{"compound": "orthorhombic Y4GeCBi", "space_group": "Cmcm, no. 63", "method": "r2SCAN meta-GGA", "400–700 nm absorption cross section per volume of a sphere in water in the small-particle limit [μm²/μm³]": 14, "700–1350 nm absorption cross section per volume of a sphere in water in the small-particle limit [μm²/μm³]": 7.7}